Computed values

When an O atom (neighbours Ga at 1.80 Å (which has 4 O), Ga at 1.91 Å (6 O), Ga at 1.94 Å (6 O)) in amorphous indium-gallium oxide (1:5 In:Ga) (no defects, quench #2) is calculated with HSE06 ΔSCF on r2SCAN geometries (remark: not checked against measurements; a learned potential made the glass), the ΔBE(O 1s) relative to the O mean in the defect-free film is -0.38 eV.
When an O atom (bonded to C, and to 2 Mo of the surface; one of 2 alike) of intact adsorbed CO2 on pristine molybdenum (110) substrate (coverage = 0.89/nm2) is calculated with PBEsol ΔSCF on r2SCAN+rVV10 geometries (remark: not checked against measurements; at best metastable, as a reacted form is lower), the BE(O 1s) + Φ(adsorbate-free surface) − BE(O 1s, O bonded to C in CO2 gas) is -5.45 eV.
We ran r2SCAN ΔSCF on an O atom (of a hydroxyl; neighbours In at 2.23 Å (which has 5 O), In at 2.28 Å (6 O), In at 2.52 Å (6 O); H at 0.974 Å; 0.97 Å from the defect) at interstitial H (charge +1; as a hydroxyl; nearest metals In at 2.4 Å, In at 2.6 Å, Ga at 2.9 Å, In at 3.0 Å and Ga at 3.1 Å) in InGaZnO4 in the amorphous state (remark: a learned potential made the glass; without the cell's charged background, about 0.2 eV higher per unit of positive charge) and found that its ΔBE(O 1s) relative to the O mean in the defect-free film is 1.45 eV.
When an O atom (of a hydroxyl; neighbours Ga at 1.91 Å (which has 5 O), Zn at 2.38 Å (5 O), In at 2.44 Å (4 O); H at 0.988 Å; 0.99 Å from the defect) at interstitial H (charge -1; as a hydroxyl; nearest metals Ga at 2.4 Å, Ga at 2.5 Å, Zn at 2.6 Å, Zn at 2.7 Å and In at 2.8 Å) in amorphous In-Ga-Zn-O (In:Ga:Zn = 1:3:2) is calculated with HSE06 ΔSCF on r2SCAN geometries (remark: a learned potential made the glass; metals trap two of the electrons, and in HSE06 such forms are almost never as stable as charge +1; without the cell's charged background, about 0.2 eV higher per unit of positive charge), the ΔBE(O 1s) relative to the O mean in the defect-free film is -0.25 eV.
We ran r2SCAN ΔSCF on r2SCAN+rVV10 geometries on an O atom (in C5H8O2; bonded to C, and to Si of the surface; accepting an H bond from O) of reacted acetylacetone (enol) (inserted into a surface Si-Si bond) on Si(100)-(2×1), with one OH and one H on each dimer, and every OH on the same side of the row (coverage 0.85 per nm²) (remark: not checked against measurements; other products may be lower) and found that its O 1s core-level shift vs. C-bonded O in gaseous Hacac is -0.86 eV, its initial-state part of the O 1s shift (relative to O bonded to C in gaseous Hacac) is 0.94 eV and its final-state (screening) part of the O 1s shift (relative to O bonded to C in gaseous Hacac) is -1.80 eV.
We ran LAK ΔSCF on r2SCAN geometries on an O atom (neighbours Ga at 1.84 Å (which has 3 O), Ga at 1.89 Å (4 O), In at 2.14 Å (2 O); 3.08 Å from the defect) at an O vacancy holding one H (charge -1; as H on metal; the missing O was bonded to 1 Ga and 2 Zn; nearest metals Ga at 1.9 Å, Zn at 2.0 Å, Zn at 2.5 Å, Zn at 3.5 Å and Zn at 3.6 Å) in amorphous In-Ga-Zn-O (In:Ga:Zn = 1:1:4) (remark: not checked against measurements; a learned potential made the glass; metals trap two of the electrons, and in HSE06 such forms are almost never as stable as charge +1; includes a lasting rearrangement of the glass; without the cell's charged background, about 0.2 eV higher per unit of positive charge) and found that its ΔBE(O 1s) relative to the O mean in the defect-free film is 0.35 eV.
When an O atom (of a hydroxyl; neighbours Zn at 1.97 Å (which has 4 O), Zn at 2.01 Å (5 O), Zn at 2.05 Å (4 O); H at 0.980 Å; 0.98 Å from the defect) at interstitial H (charge +1; as a hydroxyl; nearest metals Zn at 2.3 Å, Zn at 2.4 Å, Ga at 2.5 Å, Zn at 2.5 Å and Zn at 2.6 Å) in amorphous gallium-zinc oxide (1:2 Ga:Zn) is calculated with r2SCAN ΔSCF (remark: a learned potential made the glass; without the cell's charged background, about 0.2 eV higher per unit of positive charge), the ΔBE(O 1s) relative to the O mean in the defect-free film is 1.73 eV.
We ran LAK ΔSCF on r2SCAN geometries on an O atom (bonded to 4 Hf at 2.09 to 2.58 Å; 2.4 Å from the defect's centre; 4.0 Å into the amorphous HfO2 from the electrode's outer plane) at an O vacancy (4.5 Å into the amorphous HfO2 from the electrode's outer plane) in a stack of a-HfO2/a-SiO2 between TiN(001) electrodes with 1.7 extra O atoms per nm² (remark: atoms' shifts narrowly missed their lab check; one small model of the interface; a lower structure may be missing) and found that its XPS binding-energy shift of O 1s from the same atom's defect-free value is -0.08 eV.
When an O atom (neighbours Ga at 1.89 Å (which has 5 O), Ga at 1.89 Å (5 O), In at 2.21 Å (6 O); 2.42 Å from the defect) at interstitial H (charge -1; as H on metal; nearest metals Zn at 1.6 Å, Ga at 1.9 Å, Zn at 2.3 Å, Ga at 2.8 Å and Ga at 3.0 Å) in amorphous In-Ga-Zn-O (In:Ga:Zn = 2:3:1) is calculated with LAK ΔSCF on r2SCAN geometries (remark: not checked against measurements; a learned potential made the glass; usually not the lowest form at this charge; without the cell's charged background, about 0.2 eV higher per unit of positive charge), the ΔBE(O 1s) relative to the O mean in the defect-free film is -0.64 eV.
We ran HSE06 ΔSCF on r2SCAN geometries on a substitutional Sn impurity at the Zr site in monoclinic zirconium oxide (charge -2, atom: O with 2 Zr at 1.99 to 2.10 Å and 1 Sn at 2.17 Å, 2.2 Å from the defect) (remark: such values missed their lab check) and found that its ΔEB(O 1s) relative to the same site in the perfect lattice is -0.77 eV and its ΔEB(O 1s) relative to the perfect-crystal O site average is -1.02 eV.
We ran r2SCAN ΔSCF on r2SCAN+rVV10 geometries on an O atom (bonded to H and C; accepting an H bond from O, donating an H bond to O) of intact adsorbed acetylacetone (enol) on dried amorphous SiO2 substrate with exposed, strained silicon sites and 1.4 × 10¹⁴ free OH groups per cm² (coverage = 0.69/nm2) (remark: not checked against measurements; one small patch, and a learned potential made the glass; the surface is metastable, as it has a lower form; at best metastable, as a reacted form is lower) and found that its core-level O 1s binding-energy shift (relative to O bonded to H and C in gaseous Hacac) is 0.91 eV, its initial-state part of the O 1s shift (relative to O bonded to H and C in gaseous Hacac) is 1.95 eV and its final-state (screening) part of the O 1s shift (relative to O bonded to H and C in gaseous Hacac) is -1.04 eV.
When an O atom (of a hydroxyl; neighbours In at 2.19 Å (which has 7 O), In at 2.29 Å (4 O), In at 2.43 Å (5 O); H at 1.000 Å; 1.0 Å from the defect) at interstitial H (charge -1; as a hydroxyl; nearest metals In at 2.5 Å, Zn at 2.6 Å, In at 2.7 Å, In at 2.9 Å and In at 2.9 Å) in amorphous indium-zinc oxide (2:1 In:Zn) is calculated with HSE06 ΔSCF on r2SCAN geometries (remark: a learned potential made the glass; it may ionize in a larger cell; metals trap two of the electrons, and in HSE06 such forms are almost never as stable as charge +1; includes a lasting rearrangement of the glass; without the cell's charged background, about 0.2 eV higher per unit of positive charge), the ΔBE(O 1s) relative to the O mean in the defect-free film is 0.52 eV.
We ran LAK ΔSCF on r2SCAN geometries on an O atom (of a hydroxyl; neighbours Ga at 1.91 Å (which has 5 O), In at 2.23 Å (6 O), Zn at 2.24 Å (6 O); H at 0.994 Å; 0.99 Å from the defect) at interstitial H (charge +1; as a hydroxyl; nearest metals Ga at 2.3 Å, Zn at 2.5 Å, In at 2.6 Å, In at 2.9 Å and Ga at 2.9 Å) in amorphous In-Ga-Zn-O (In:Ga:Zn = 1:3:6) (remark: a learned potential made the glass; without the cell's charged background, about 0.2 eV higher per unit of positive charge) and found that its ΔBE(O 1s) relative to the O mean in the defect-free film is 1.21 eV.
We ran HSE06 ΔSCF on an O atom (bonded to 2 Si at 1.64 to 1.68 Å with an angle of 126°; 2.7 Å from the defect's centre; 1.8 Å into the amorphous SiO2 from the SiO2/HfO2 interface nearest the channel's lower face) at an O vacancy (charge 0; 1.3 Å into the amorphous SiO2 from the Si/SiO2 interface at the channel's lower face) in a stack of HfO2/SiO2 on Si(001) (remark: atoms' shifts narrowly missed their lab check; one small model of the interface) and found that its O 1s binding energy shift with respect to the average peak position within the amorphous SiO2 on top of the channel without the defect is -0.11 eV.
When an O atom (neighbours Ga at 1.90 Å (which has 5 O), In at 2.12 Å (5 O), In at 2.17 Å (5 O), In at 2.35 Å (5 O); 3.16 Å from the defect) at an O vacancy (charge +2; the missing O was bonded to 2 In and 2 Zn; nearest metals In at 2.0 Å, Zn at 2.4 Å, In at 2.7 Å, Zn at 2.8 Å and In at 3.4 Å) in amorphous In-Ga-Zn-O (In:Ga:Zn = 4:1:1) is calculated with HSE06 ΔSCF on r2SCAN geometries (remark: not checked against measurements; a learned potential made the glass; includes a lasting rearrangement of the glass; without the cell's charged background, about 0.2 eV higher per unit of positive charge), the ΔBE(O 1s) relative to the O mean in the defect-free film is 0.69 eV.
When an O atom (in CO; bonded to C) of the adsorbed product of the step Ru(dmbd)(CO)3 → Ru(dmbd)(CO)2* + CO* (dmbd = 2,3-dimethylbutadiene) on bare Rh(111) (coverage 1.01 per nm²) is calculated with PBEsol ΔSCF on r2SCAN+rVV10 geometries (remark: not checked against measurements; the product may have lower forms), the EB(O 1s) + φ(adsorbate-free surface) − EB(O 1s of gaseous Ru(dmbd)(CO)3, site bonded to C) is -3.39 eV.